| compound | case | functional | remark | infrared intensity (per cell, summed over both in-plane directions) [km/mol] |
|---|---|---|---|---|
| α-cristobalite SiO2(101) with 4.9 single silanols per nm² | band of the Si-O stretch of OH bonded to Si (mixed with the bend of OH bonded to Si; motion of the slab's own bonds; the higher in wavenumber of 2 such; one mode per cell) at the reacting site after the step O-SiMe3* + MoO2Cl2 → O-MoO2Cl* + SiMe3Cl (earlier: SiMe3(NMe2) binds at O-H and loses NMe2 as HNMe2), 1.6 nm² cell | DFT-PBEsol | not checked against measurements; the product may have lower forms; rough, from few k-points | 110 |